Within DD-PBE0 on HSE06 geometries, the Ta_Si defect in beta-Si3N4 (charge 0, spin 1/2, about Cs symmetry, nucleus: Si with 4 N at 1.70 to 1.73 Å, 3.2 Å from the atom with the most spin) is found to have an atomic spin population (Voronoi partitioning) of 0.007 electrons.
The V_Si-N_C complex in 4H-SiC (4H polytype, charge -1, spin 1, on the hexagonal site of C and the quasi-cubic site of Si, about Cs symmetry, nucleus: C with 4 Si at 1.87 to 1.90 Å, 2.95 Å from the atom with the most spin, mean of 2 alike) was studied in r2SCAN on HSE06 geometries, where its atomic spin population (Voronoi partitioning) equals 0.046 electrons.
Within r2SCAN on HSE06 geometries, the P_Si-N_O complex in alpha-quartz SiO2 (space group P3_221) (charge -1, spin 1/2, about C1 symmetry, nucleus: Si with 4 O at 1.61 to 1.62 Å, 3.03 Å from the atom with the most spin) (remark: this charge is never the stable one) is found to have an atomic spin population (Voronoi partitioning) of 0.006 electrons.
Within DD-PBE0 on HSE06 geometries, the Zn_Si defect in c-Si (charge 0, spin 1, about C3v symmetry, nucleus: Si with 4 Si at 2.33 to 2.36 Å, 3.95 Å from the atom with the most spin, mean of 3 alike) (remark: the ground state is unsure; sensitive to the k-mesh) is found to have an atomic spin population (Voronoi partitioning) of 0.012 electrons.
The V_O-V_O complex in monoclinic HfO2 (space group P2_1/c) (charge -1, spin 1/2, on the O site with 4 Hf at a mean 2.20 Å and the O site with 4 Hf at a mean 2.20 Å, about Ci symmetry, nucleus: Hf with 6 O at 2.04 to 2.26 Å, 3.32 Å from the atom with the most spin, mean of 2 alike) was studied in PBEsol on HSE06 geometries, where its atomic spin population (Voronoi partitioning) equals 0.072 electrons.
The H_i-H_i complex in m-ZrO2 (charge +1, spin 1/2, about C1 symmetry, nucleus: Zr with 7 O at 2.13 to 2.25 Å and 1 H at 2.39 Å, with the most spin) was studied in HSE06 (remark: this charge is never the stable one), where its atomic spin population (Voronoi partitioning) equals 0.355 electrons, its s-orbital spin population in the atom's PAW sphere equals 0.030 electrons, its integrated d spin density inside the atomic PAW sphere equals 0.266 electrons and its f-projected spin magnetization within the atom's PAW sphere equals 0.001 electrons.
The V_Si-V_O complex in hafnon (HfSiO4) (charge -3, spin 1/2, about Cs symmetry, nucleus: Hf with 7 O at 2.12 to 2.27 Å, with the most spin) was studied in PBEsol on HSE06 geometries, where its atomic spin population (Voronoi partitioning) equals 0.423 electrons.